First-principles data

* hydroxyl-terminated hexagonal La₂O₃(0001) with a surface OH density of 10.0 nm⁻², band of the bend of OH bonded to two La (the highest in wavenumber of 3 such; one mode per cell) at the reacting site before the step O-H* + MoO2Cl2 → O-MoO2Cl* + HCl, 1.2 nm² cell: r²SCAN+rVV10 (remark: such values missed their lab check in r2SCAN+rVV10; one of several forms of this termination) harmonic frequency 750 cm-1, harmonic vibrational frequency upon H-to-D isotopic substitution 542 cm-1
* O vacancy with 2 H atoms added near the interface between orthorhombic Hf₀.₅Zr₀.₅O₂(100) and amorphous SiO₂, 1.9 Å into the amorphous SiO2 from interface 1: r2SCAN meta-GGA (remark: one site in one model; not checked against measurements) total binding energy with respect to 2 isolated H atoms (positive = stable), with the charge state held at +1 5.11 eV, binding energy (positive if bound) relative to 2 free H atoms (Fermi level at the CBM of orthorhombic Hf0.5Zr0.5O2) 5.70 eV
* wurtzite AlN doped with Si (6.25% of cation sites), charge-compensated by cation vacancies (2.08% of cation sites), (0001) film at +1% biaxial strain, one quasi-random Al44Si3N48 cell, lowest unconstrained path found for polarization reversal in 48 formula units: HSE06 on r²SCAN+rVV10 geometries theoretical band gap E_g (at the transition state) 4.07 eV
* bare TiN(100), O atom (in CO; bonded to C) of the adsorbed product of the step CCTBA → CO* + C11H10Co2O5* (CCTBA dissociates at its Co-C bond), coverage 0.86 per nm²: r²SCAN ΔSCF on r²SCAN+rVV10 geometries (remark: not checked against measurements; the product may have lower forms) ΔE_B(O 1s) + Φ(adsorbate-free surface), relative to gaseous Co2(CO)6(HC≡CtBu), O bonded to C -3.55 eV, initial-state part of the O 1s shift (relative to O bonded to C in gaseous CCTBA, after adding the adsorbate-free surface's work function) -0.66 eV, final-state (screening) part of the O 1s shift (relative to O bonded to C in gaseous CCTBA, after adding the adsorbate-free surface's work function) -2.89 eV
* wurtzite ZnO [P63mc], Ir on Zn's site, net spin 0 μB at charge +3 and 1 μB at charge +2: DD-r²SCAN + one-dimensional multiphonon theory with HSE06 coupling (remark: the repulsion is overstated; such values missed their lab check badly, and real capture can be far faster) hole-capture cross section of the +2 charge state at 300 K, direct multiphonon process 7e-20 cm²
* a-InGaZnO (In:Ga:Zn = 2:1:2), O atom (bonded to 1 In and 3 Zn; 3.81 Å from the defect) at two interstitial H from a split H2 (charge 0; as one H on metal and a hydroxyl; the metals nearest to either H are In at 1.9 Å, Zn at 2.4 Å, Zn at 2.4 Å, Zn at 2.5 Å and Zn at 2.5 Å): r2SCAN meta-GGA (remark: not checked against measurements; a learned potential made the glass; with the core hole its sign may differ) initial-state ΔBE(O 1s) vs. the O mean in the defect-free film 0.04 eV, initial-state ΔBE(O 1s) vs. the same atom without the defect 0.04 eV
* HfO₂ (polar orthorhombic, No. 29) doped with Ga and V on 9.38% and 9.38% of the cation sites respectively, stress-free, one quasi-random Hf26Ga3V3O64 cell: DFT-LDA (remark: not checked against measurements) a 5.190 angstrom, cell parameter b 4.929 angstrom, cell parameter c 4.965 angstrom
* Mo(C₆H₆)₂ adsorbed on the Mo(321) surface: detailed balance with unit sticking on RPBE//rev-vdW-DF2 (remark: the same calculation in rev-vdW-DF2 missed its lab check on binding energies; an adsorbate's ring lies on the surface, and has nearly left its metal) desorption rate constant at 200 °C, log10(k/s⁻¹) -12.0, desorption rate constant at 300 °C, log10(k/s⁻¹) -7.0, desorption rate constant at 400 °C, log10(k/s⁻¹) -3.5
* La on Si's site near the interface of SiO2 on the polar faces of 4H-SiC, 0.9 Å into the 4H-SiC from interface 2, the C face, (000-1), of 4H-SiC against SiO2, at a site bonded to 4 C, Fermi level at the VBM of 4H-SiC, against double hcp La and Si: HSE06 hybrid DFT (remark: one site in one model; includes a wider rearrangement of the stack; a hybrid's energy for a metal is a doubtful reference; not checked against measurements) formation energy (q = +1) 3.99 eV, formation energy (q = 0) 4.79 eV, formation energy (q = -1) 6.64 eV
* aqueous [Ru(NH3)6(H2O)]⁴⁺, capped trigonal prismatic, singlet: ωB97M-V/SMD//B3LYP-D4 with no outer waters intrinsic atomic orbital partial charge on ruthenium 1.35 e, average IAO charge per NH3 ligand 0.40 e, OH2 ligand group charge from intrinsic atomic orbital analysis 0.26 e, IAO charge on the most positive H 0.461 e
* rutile GeO₂ [No. 136], nitrogen incorporated on the oxygen sublattice, net spin 1 μB at charge +2 and 0 μB at charge +1, in a metastable form at charge +2: HSE06 + one-dimensional multiphonon theory (remark: one charge is never the lowest (negative U); such values missed their lab check badly, and real capture can be far faster) hole-capture cross section of the +1 charge state at 300 K, direct multiphonon process 2.3e-20 cm², hole-capture cross section of the +1 charge state at 150 K, direct multiphonon process 1e-22 cm², hole-capture cross section of the +1 charge state at 450 K, direct multiphonon process 4.3e-19 cm², direct multiphonon hole capture coefficient at 300 K for the defect in charge state +1 2.4e-13 cm³/s, local Arrhenius activation energy of the cross-section for capturing a hole at charge +1, near 300 K 0.20 eV
* interfacial W replacing Al in the CSL-matched NiAl(110)/AlN(000-1) interface with N-terminated wurtzite AlN, one solute atom per 0.93 nm², matched at 8:11 surface cells, rotated by 12.4°, AlN strained by 3.7% and -2.7%: DFT (PBEsol) (remark: the same calculation in r2SCAN missed its lab check; an idealized interface, with no sites tried inside the AlN; the conductor would break within itself first) free-surface minus interface segregation energy per solute atom (Rice-Wang, negative = embrittling), with the solute on the NiAl fracture surface -0.02 eV